Simulation summary

Task: estimate the ωB97M-V/SMD//B3LYP-D4 result for the Si–O cleavage reaction Si(OSiH3)2(CH3)–OSiH3 + HF2⁻ + NH4⁺ in water (cluster model of low-κ OSG) (3 extra explicit H2O, [preassociated etchant] = 1 M, associative mechanism) (remark: this method missed its lab check; the change with temperature is unreliable).
Answer: log10 of the Eyring rate per bond in s⁻¹ (80 °C, 1 mol/L of preassociated etchant) 1.9